First-principles data

ordered Rb0.8Cs0.2H (R-3m, No. 166) | GGA-PBEsol | static permittivity 8.7
KYSTe (R3m, No. 160) | GGA-PBEsol | static permittivity 13.2
rubidium yttrium indium sulfide (RbY2InS4) (P-6m2, No. 187), ε_biax = -2% in the (11-20) plane | GGA-PBEsol | static permittivity 16.3
Be4S3O (P-43m, No. 215) | LDA | static permittivity 8.3
calcium oxide (CaO3) (Aea2, No. 41), ε_biax = +1.5% in the (001) plane | GGA-PBEsol | static permittivity 9.9
ordered MgSe0.25Te0.75 (I-42m, No. 121) | GGA-PBEsol | static permittivity 7.8
sodium lead iodide (Na2PbI4) (Cmmm, No. 65), ε_biax = -1.2% in the (001) plane | r²SCAN | static permittivity 10.3
Sr2P2O7 (C2/m) | GGA-PBEsol | static permittivity 8.2; vs measured: Sr2P2O7 (α, Pnma): static permittivity = 7.1 (ceramic, microwave frequency)
lanthanum hafnate (Fd-3m, No. 227), fixed Lu2Hf2O7 cell | GGA-PBEsol | static permittivity 18.6; vs measured: La2Hf2O7 (pyrochlore, Fd-3m): static permittivity = 22 (298 K, approximate, 25 nm epitaxial film on Si(001), high frequency, C-V accumulation capacitance)
yttrium thallium selenide (YTlSe2) (P63/mmc, No. 194), ε_biax = -1% in the (0001) plane | r²SCAN | static permittivity 21.4
CdZn2S3 (Cc), at 2 GPa | GGA-PBEsol | static permittivity 9.1
KCu2VO4 (I-42m) | GGA-PBEsol (remark: doubtful) | static permittivity 15.4
B6Sb5P (P31m, No. 157), [11-20]–[0001] shear strain: +4.5% | r2SCAN+D3(BJ)-ATM (remark: doubtful) | static permittivity 11.1
SrSbPO6 (P312, No. 149), fixed SrSbAsO6 cell | r²SCAN | static permittivity 10.7
CsTaOBr2Cl2 (C2) | r2SCAN+D3(BJ)-ATM | static permittivity 7.5
BaPtTeO6 (P312, No. 149) | r²SCAN | static permittivity 9.3
MgZnTiSnO6 (R3, No. 146) | r²SCAN | static permittivity 17.1
barium scandium hafnium oxide (BaSc2HfO6) (R3, No. 146) | GGA-PBEsol | static permittivity 18.7
CdSiF6 (R-3) | GGA-PBEsol | static permittivity 5.6
ScTi2TaO8 (I-4m2) | GGA-PBEsol | static permittivity 34.7
ordered Hg0.5Mg0.5C2N2S2 (I-4, No. 82) | r²SCAN | static permittivity 5.4
anticotunnite lithium sulfide, ε_biax = -1.5% in the (100) plane | GGA-PBEsol | static permittivity 12.8
Na2MgSnSe4 (I-4), at 2 GPa | GGA-PBEsol | static permittivity 11.1
Sr4YSc7O16 (Pm) | GGA-PBEsol | static permittivity 20.4
Li2TlPO4 (I-42m, No. 121) | r²SCAN | static permittivity 13.0
BeZnTe2 (P3m1) | GGA-PBEsol | static permittivity 9.7
intermetallic SrTiIrIn (F-43m, No. 216) | GGA-PBEsol (remark: doubtful) | static permittivity 62.2
Ba2BiTaO6 (C2/m), +2% uniaxial strain along [001] | GGA-PBEsol | static permittivity 92.5
BeZn3SeS3 (Pmm2, No. 25) | r2SCAN+D3(BJ) | static permittivity 8.3
CdSiN2 (I-42d), at 10 GPa | GGA-PBEsol | static permittivity 10.3
K2HfTeO6 (Fm-3m, No. 225) | GGA-PBEsol | static permittivity 17.4
magnesium yttrium selenide (MgY4Se7) (Cm, No. 8), +3% uniaxial deformation along [010], cell otherwise fixed | r²SCAN (remark: doubtful: this method may have relaxed the cell to another structure than the given one) | static permittivity 23.7